HSE run on AgCuHgGeTe4 (I-4), neutral Ge-on-Ag antisite, 32-atom cell, from the pure elements (remark: doubtful: it includes the strain energy of another functional's geometry) finished: defect formation enthalpy ΔHf = 1.80 eV
GGA-PBEsol run on Sc4RuCo (I422), neutral Co vacancy, 24-atom cell, from the pure elements finished: defect formation enthalpy ΔHf = 1.46 eV
HSE run on monoclinic Cr₃Mn₃O₈ (C2/m), V(Mn)× center (4-fold site), 28-atom supercell, referenced to the pure elements (remark: not the ground state) finished: defect formation enthalpy ΔHf = 4.46 eV
r²SCAN run on Nb₂CSSe, V(S)× center in a sheet, 35-atom supercell, referenced to the pure elements finished: defect formation enthalpy ΔHf = 2.19 eV
rev-vdW-DF2 run on W3VS4Se4 (Cm), neutral W vacancy (site 1 of 3), 24-atom cell, from the pure elements (remark: doubtful: it includes the strain energy of another functional's geometry) finished: defect formation enthalpy ΔHf = 4.91 eV
r2SCAN+rVV10 run on tetragonal Ca₂MnNi₄As₃ (P4̄m2), Hᵢ× center, 30-atom supercell, referenced to the pure elements (remark: not the ground state; doubtful: it includes the strain energy of another functional's geometry) finished: defect formation enthalpy ΔHf = -0.36 eV
GGA-PBEsol run on rhombohedral CaGa₂As₂O₇ (R32), Oᵢ× center, 36-atom supercell, referenced to the pure elements finished: defect formation enthalpy ΔHf = -1.09 eV
LDA run on cubic dinickel boride (Fm3̄m), V(Ni)× center, supercell size: 24 atoms, chemical potential limit: B-rich (remark: doubtful: it includes the strain energy of another functional's geometry) finished: defect formation enthalpy ΔHf = 1.65 eV
GGA-PBEsol run on rhombohedral Mg₃Rh₃Bi (R3̄m), Bi(Mg)× center, 28-atom supercell, referenced to the pure elements finished: defect formation enthalpy ΔHf = 1.48 eV
PET-OMAD-S (machine-learned potential) run on hexagonal BaIrGa₂ (P6₃/mmc), V(Ba)× center, 32-atom supercell, referenced to the pure elements finished: defect formation enthalpy ΔHf = 2.56 eV
GGA-PBEsol run on triclinic Ba₅As₂ (P1̄), V(Ba)× center (4-fold site), supercell size: 28 atoms, chemical potential limit: As-rich finished: defect formation enthalpy ΔHf = 0.12 eV
LDA run on monoclinic Ga₄AlAs₂Sb₃ (Cm), Al(Ga)× center (next to 4 Sb), 30-atom supercell, referenced to the pure elements (remark: doubtful: it includes the strain energy of another functional's geometry) finished: defect formation enthalpy ΔHf = -0.08 eV
PET-MAD-S 1.6 (machine-learned potential) run on rhombohedral Hf₂Te₃ (R3̄), Nᵢ× center, supercell size: 30 atoms, chemical potential limit: Te-rich finished: defect formation enthalpy ΔHf = -1.08 eV
AM05 run on trigonal BaFeTeO₆ (P312), Teᵢ× center, 27-atom supercell, referenced to the pure elements (remark: doubtful: it includes the strain energy of another functional's geometry) finished: defect formation enthalpy ΔHf = 4.23 eV
r²SCAN run on tetragonal Ir₂Rh (P4/mmm), V(Ir)× center (next to 12 Ir), supercell size: 54 atoms, chemical potential limit: Ir-rich finished: defect formation enthalpy ΔHf = 1.81 eV
mBEEF run on triclinic Pb₂Cd₂SSe₃ (P1), Oᵢ× center, 32-atom supercell, referenced to the pure elements (remark: doubtful: it includes the strain energy of another functional's geometry) finished: defect formation enthalpy ΔHf = -0.45 eV